trigonal Er₂O₂S (space group P3̄m1, #164); DFT-r2SCAN; magnitude of C_Q(S) 3.02 MHz; frequency of the uppermost S NQR line 1.51 MHz
orthorhombic CdCu₂S₂Se₂Si (space group Fmm2, #42); DFT-r2SCAN; magnitude of C_Q(S) 16.0 MHz; frequency of the uppermost S NQR line 8.01 MHz
BaRuRhGe2 (space group I-4m2); DFT-r2SCAN; magnitude of C_Q(Ge) 34.8 MHz; frequency of the uppermost Ge NQR line 5.62 MHz
rhombohedral HoLiS₂ (space group R3̄m, #166); DFT-r2SCAN; magnitude of C_Q(S) 0.456 MHz; frequency of the uppermost S NQR line 0.228 MHz
hexagonal CuGeYb (space group P6₃/mmc, #194); DFT-r2SCAN; magnitude of C_Q(Ge) 10.9 MHz; frequency of the uppermost Ge NQR line 1.82 MHz
triclinic CuMgO₇P₂ (space group P1̄, #2); r²SCAN+U; magnitude of C_Q(Mg) 9.54 MHz; frequency of the uppermost Mg NQR line 2.82 MHz
triclinic Bi₂CuF₁₂ (space group P1̄, #2); r²SCAN+U+rVV10; magnitude of C_Q(Cu) 138 MHz; frequency of the uppermost Cu NQR line 76.1 MHz
BaIn2Sb2 (space group P63/mmc); r²SCAN+rVV10; magnitude of C_Q(In) 163 MHz; frequency of the uppermost In NQR line 27.1 MHz; electric field gradient (EFG) V_zz at antimony nuclei -13.2 ×10²¹ V/m²; quadrupole asymmetry parameter for antimony 0.00; magnitude of C_Q(Sb) 173 MHz; frequency of the uppermost Sb NQR line 52.0 MHz
Ag3TcBr2F6 (space group C2/m); DFT-r2SCAN; magnitude of C_Q(Br) 148 MHz; frequency of the uppermost Br NQR line 82.1 MHz
rhombohedral BaC₂MnO₆ (space group R3̄, #148); r²SCAN+U; magnitude of C_Q(O) 7.62 MHz; frequency of the uppermost O NQR line 2.02 MHz
NbVPd (space group P-1); DFT-r2SCAN; magnitude of C_Q(V) 2.47 MHz; frequency of the uppermost V NQR line 0.520 MHz; electric field gradient (EFG) V_zz at palladium nuclei -3.09 ×10²¹ V/m²; quadrupole asymmetry parameter for palladium 0.87; magnitude of C_Q(Pd) 49.3 MHz; frequency of the uppermost Pd NQR line 13.3 MHz
orthorhombic AlB₂MnV (space group Amm2, #38); DFT-r2SCAN; magnitude of C_Q(Mn) 3.36 MHz; frequency of the uppermost Mn NQR line 0.991 MHz; electric field gradient (EFG) V_zz at aluminum nuclei -0.98 ×10²¹ V/m²; quadrupole asymmetry parameter for aluminum 0.05; magnitude of C_Q(Al) 3.49 MHz; frequency of the uppermost Al NQR line 1.05 MHz
monoclinic HfPdZn₁₁ (space group C2/m, #12); DFT-r2SCAN; magnitude of C_Q(Pd) 26.5 MHz; frequency of the uppermost Pd NQR line 7.86 MHz
trigonal AlHSiSr (space group P3m1, #156); DFT-r2SCAN; magnitude of C_Q(H) 0.031 MHz; frequency of the uppermost H NQR line 0.023 MHz
orthorhombic F₂ORu (space group Pca2₁, #29); r²SCAN+rVV10; magnitude of C_Q(O) 4.11 MHz; frequency of the uppermost O NQR line 1.19 MHz
C16H13Br2NO (space group P21/m); r²SCAN+rVV10; magnitude of C_Q(N) 3.59 MHz; frequency of the uppermost N NQR line 2.69 MHz
trigonal InO₆ScTe (space group P312, #149); DFT-r2SCAN; magnitude of C_Q(O) 6.67 MHz; frequency of the uppermost O NQR line 1.80 MHz
orthorhombic GaH₃Rb (space group Imm2, #44); DFT-r2SCAN; magnitude of C_Q(Ga) 18.5 MHz; frequency of the uppermost Ga NQR line 9.26 MHz
CaPtGa (space group Pnma); DFT-r2SCAN; magnitude of C_Q(Ga) 15.0 MHz; frequency of the uppermost Ga NQR line 7.99 MHz
tetragonal B₄KPt₄ (space group I4/m, #87); DFT-r2SCAN; magnitude of C_Q(B) 1.12 MHz; frequency of the uppermost B NQR line 0.637 MHz
monoclinic C₁₆H₁₆CuN₂S₄ (space group P2₁/c, #14); r²SCAN+rVV10; magnitude of C_Q(Cu) 8.59 MHz; frequency of the uppermost Cu NQR line 4.30 MHz
orthorhombic AlBi₂Cs₃ (space group Ibam, #72); r²SCAN+rVV10; magnitude of C_Q(Bi) 458 MHz; frequency of the uppermost Bi NQR line 76.0 MHz
orthorhombic AgCaLaPt (space group Amm2, #38); DFT-r2SCAN; magnitude of C_Q(La) 22.0 MHz; frequency of the uppermost La NQR line 4.62 MHz; electric field gradient (EFG) V_zz at silver nuclei 4.41 ×10²¹ V/m²; quadrupole asymmetry parameter for silver 0.81
orthorhombic Nb₆TiV (space group Cmmm, #65); DFT-r2SCAN; magnitude of C_Q(V) 1.34 MHz; frequency of the uppermost V NQR line 0.288 MHz
orthorhombic HfLaNO₂ (space group I2₁2₁2₁, #24); DFT-r2SCAN; magnitude of C_Q(Hf) 1039 MHz; frequency of the uppermost Hf NQR line 209 MHz; electric field gradient (EFG) V_zz at nitrogen nuclei -2.87 ×10²¹ V/m²; quadrupole asymmetry parameter for nitrogen 0.04; magnitude of C_Q(N) 1.42 MHz; frequency of the uppermost N NQR line 1.08 MHz
trigonal F₆KNaTh (space group P3̄, #147); DFT-r2SCAN; magnitude of C_Q(Na) 4.00 MHz; frequency of the uppermost Na NQR line 2.00 MHz; electric field gradient (EFG) V_zz at thorium nuclei -15.6 ×10²¹ V/m²; quadrupole asymmetry parameter for thorium 0.00; magnitude of C_Q(Th) 1170 MHz; frequency of the uppermost Th NQR line 351 MHz
orthorhombic Ga₂NiZn (space group Cmcm, #63); DFT-r2SCAN; magnitude of C_Q(Zn) 18.5 MHz; frequency of the uppermost Zn NQR line 5.42 MHz; electric field gradient (EFG) V_zz at gallium nuclei -4.36 ×10²¹ V/m²; quadrupole asymmetry parameter for gallium 0.36; magnitude of C_Q(Ga) 18.0 MHz; frequency of the uppermost Ga NQR line 9.22 MHz
cubic Br₆Rb₂Tc (space group Fm3̄m, #225); r²SCAN+rVV10; magnitude of C_Q(Tc) 0.069 MHz; frequency of the uppermost Tc NQR line 0.011 MHz; electric field gradient (EFG) V_zz at bromine nuclei 31.3 ×10²¹ V/m²; quadrupole asymmetry parameter for bromine 0.01; magnitude of C_Q(Br) 233 MHz; frequency of the uppermost Br NQR line 117 MHz
TcBr3 (space group P63/mcm); r²SCAN+rVV10; magnitude of C_Q(Br) 217 MHz; frequency of the uppermost Br NQR line 109 MHz
monoclinic NiSe₃SnTi (space group P2₁/m, #11); r²SCAN+rVV10; magnitude of C_Q(Ti) 12.0 MHz; frequency of the uppermost Ti NQR line 2.56 MHz; electric field gradient (EFG) V_zz at tin nuclei -12.8 ×10²¹ V/m²; quadrupole asymmetry parameter for tin 0.77
K2Ag2HfS4 (space group C222); r²SCAN+rVV10; magnitude of C_Q(Hf) 190 MHz; frequency of the uppermost Hf NQR line 40.0 MHz; electric field gradient (EFG) V_zz at sulfur nuclei 5.66 ×10²¹ V/m²; quadrupole asymmetry parameter for sulfur 0.59; magnitude of C_Q(S) 9.50 MHz; frequency of the uppermost S NQR line 5.02 MHz
Zr6CuIn2 (space group P-62m); DFT-r2SCAN; magnitude of C_Q(In) 317 MHz; frequency of the uppermost In NQR line 52.9 MHz